DFT results

compound  space group  system  theory  result
Y2Al3Si4  Cmce  (101) surface plane  r²SCAN  work function 4.0 eV
Ti2ZnN  Cmcm  interstitial C  r²SCAN  binding energy of one added C atom 0.40 eV; volume that one added C atom takes up 3.6 Å³; change of the cell's net moment with one C atom added 0.00 μB
(AsSF3)(NSF3)15  Cm  -  HSE06+D3  theoretical band gap 4.5 eV
CaAl2O4  P21  -  an optimally tuned hybrid (PBE-based)  theoretical excess of the least direct gap over the band gap, by the optimally tuned hybrid 0.11 eV; tuned share of exact exchange at short range 35.9 %; spread of the Wannier function that it's tuned on 0.93 Å²